Simulation summary

At the DFT (r2SCAN) level, Cs3Rh6Pb2Bi4 (space group I4/mmm, tetragonal) shows a √⟨v_F²⟩ of 5.43 10⁵ m/s and a ratio of the second-smallest to the smallest plasma frequency of 3.3.
At the DFT (r2SCAN) level, Hf2AlC MAX phase (space group P63/mmc) shows a ΔHf of -0.77 eV atom⁻¹.
According to hybrid DFT (HSE06), RhGeAs (space group Pmn21, orthorhombic) has a calculated band gap Eg of 0.00 eV.
According to DFT (r2SCAN), In2(BF4)F (space group P-1, triclinic) has a net magnetization of 0.00 μB/atom.
At the DFT (r2SCAN) level, beta-SrSi2 (space group I41/amd) shows a flat-surface solar absorptance of 44 %, a −ε′/ε″ (800 nm) of 0.46, a reflectance (800 nm) of 67 %, a daylight transmittance at a film thickness of 10 nm of 42 % and a 800 nm reflectivity contrast between light polarizations of 14 points.
According to DFT (r2SCAN), Cu15Si4-type Li15Ge4 has a ΔHf of -0.36 eV atom⁻¹.
At the DFT (r2SCAN) level, Pt3HgTl2 (space group P6/mmm, hexagonal) shows a ρ_calc of 15.32 g/cc, an energy relative to competing phases of 16 meV per atom, a crystal binding energy relative to isolated atoms of 3.74 eV atom⁻¹ and a density of states at the Fermi level of 0.417 per eV per atom.
At the DFT (r2SCAN) level, K3BaMgSi (space group Pmmn, orthorhombic) shows a net magnetization of 0.00 μB/atom.
According to DFT (r2SCAN), YbPb (space group P4/mmm, tetragonal) has a net magnetization of 0.00 μB/atom.
According to PET-MAD, harmonic (on a structure that the potential relaxed and DFT didn't), Ba2TeBr2 (space group P-3m1, trigonal) (element: Ba) has a MLIP-predicted lowest ω_opt(Γ) (< 0 if imaginary) of 55 cm⁻¹, a maximum phonon frequency at Γ from a machine-learned interatomic potential (no NAC) of 115 cm⁻¹, a MLIP-predicted frequency of the softest cell-doubling mode (negative for an unstable mode) of 32 cm⁻¹, a wavenumber of the largest imaginary mode from a machine-learned force field (written as negative, 0 if absent) of 0 cm⁻¹, a highest phonon frequency from a machine-learned interatomic potential of 142 cm⁻¹ and a mean phonon frequency ⟨ω⟩ (MLIP) of 83 cm⁻¹.
According to hybrid DFT (HSE06), NaBeH3 (space group Pnma, orthorhombic) has a calculated band gap Eg of 5.11 eV.
According to r²SCAN+rVV10, Y4CdCl12 (space group C2/m, monoclinic) has a ΔHf of -2.45 eV atom⁻¹.
According to DFT (r2SCAN), BaSn2O3 (space group R-3m) has a ΔHf of -1.81 eV atom⁻¹.
At the r²SCAN+rVV10, for the best-conducting or the mean polarisation level, LiMg2In2 (space group R-3m, rhombohedral) shows a lowest plasmon energy (best-conducting or mean polarization) of 11.25 eV.
According to r²SCAN+rVV10, TlAcTe2 (space group R-3m, rhombohedral) (remark: without LO-TO splitting) has a top zone-centre optical mode of 114 cm⁻¹.
At the r²SCAN, from the optical spectrum level, NbC (space group P63/mmc) shows an intraband plasma energy ħω_p of 4.81 eV.